DFT results

With DFT-PBEsol, we obtain for the barium magnesium antimonide BaMg₂Sb₂ in P-3m1, no. 164 (+0.8% biaxial strain in the (0001) plane) a (0001) out-of-plane strain of -0.540 %.
Calculations on α-Ta₂C in P-3m1, no. 164 (-3.6% biaxial strain in the (0001) plane) with DFT-PBEsol yield a (0001) out-of-plane strain of 2.165 %.
Calculations on the sodium thallium oxide NaTlO₂ in R-3m, no. 166 (-3% biaxial strain in the (0001) plane) with DFT-PBEsol yield a (0001) out-of-plane strain of 2.311 %.
With DFT-PBEsol, we obtain for alpha-quartz SiO₂ (-2.4% biaxial strain in the (0001) plane) a (0001) out-of-plane strain of 0.476 %.
Calculations on AlB₂N₂P in P3m1, no. 156 (-1% biaxial strain in the (0001) plane) with DFT-r2SCAN yield a (0001) out-of-plane strain of 0.279 %.
Calculations on wurtzite ZnO (-0.8% biaxial strain in the (0001) plane) with DFT-PBEsol yield a (0001) out-of-plane strain of 0.810 %.
Calculations on layered LiCoO2 in R-3m (-1.2% biaxial strain in the (0001) plane) with DFT-PBEsol yield a (0001) out-of-plane strain of 0.824 %.
With DFT-PBEsol, we obtain for ordered ZnS₀.₅Se₀.₅ in P3m1, no. 156 (-1% biaxial strain in the (0001) plane) a (0001) out-of-plane strain of 0.632 %.